crystal	symmetry	system	functional	remark	result
MoO2V	#166	-	SOGGA	-	calculated band gap 0.00 eV
MoS7TeW3	#156	-	GFN1-xTB (tight binding)	doubtful: it relaxed to a cell whose proportions differ from the given one's by over 8%	electron effective mass 0.89 m_e
As3PbPd4Sr2	#115	-2.25% biaxial (110) strain at constant perpendicular cell length	r²SCAN	-	density of states within about 0.2 eV of the Fermi level 0.511 states/eV per atom; mean in-plane stress, positive in tension -5.133 GPa
massicot (lead(II) oxide)	-	at 0.5 gigapascals	HSE06+D3	-	electron effective mass 0.35 m_e